PBEsol gives Al_N in a stack of (010)-oriented m-HfO<sub>2</sub> between (001)-oriented TiN electrodes (distance 2.4 Å to the electrode's outermost atomic plane, interface 1, bonds to 5 Ti, 9.4×10¹³ cm⁻²) (remark: one site in one model; the defect moves or rebonds away from this site; only its sign was checked against measurements) a ΔΦ<sub>e</sub>, positive for increasing effective work function of 0.10 eV.